Simulation summary

According to ωB97M-V//r2SCAN+rVV10, tricarbonyl(2,3-dimethylbutadiene)ruthenium adsorbed on a full inhibitor layer of butylphosphonic acid (bound by BuPO3H2 + OH* → PC4H10O3* + H2O; 3.4 per nm²) on amorphous SiO2 film surface with an areal OH density of 4.1/nm² (1.45 nm² cell) (remark: not checked against measurements; one patch of a glass that a learned potential made; the slab has a lower form) has a non-dissociative adsorption energy (negative if bound) of -0.83 eV. At the r2SCAN+rVV10 level, Mo(CO)6 adsorbed on a full inhibitor layer of CF3COOH (bound by CF3COOH → C2OF3* + O* + ½ H2; 3.4 per nm²) on bare W(110) (1.48 nm² cell) (remark: not checked against measurements) shows a non-dissociative adsorption energy (negative if bound) of -0.52 eV. At the HSE06-D3(BJ)//r2SCAN+rVV10 level, (cyclopentadienyl)tris(dimethylamido)hafnium adsorbed on a full inhibitor layer of benzenethiol (bound by PhSH + NH2* → C6H5S* + NH3; 3.4 per nm²) on amorphous Si3N4, surface groups: 4.3 NH2/nm² + 4.3 NH/nm² (1.16 nm² cell) (remark: not checked against measurements; one patch of a glass that a learned potential made; the slab has a lower form) shows a non-dissociative adsorption energy (negative if bound) of -0.78 eV. According to rev-vdW-DF2//r2SCAN+rVV10, MoCl5 adsorbed on a full inhibitor layer of trimethoxy(propyl)silane (bound by Si(nPr)(OMe)3 → SiC6H15O3* + ½ H2; 1.9 per nm²), less one molecule per cell, on bare (0001) face of ruthenium (1.57 nm² cell) (remark: not checked against measurements) has a non-dissociative adsorption energy (negative if bound) of -5.45 eV.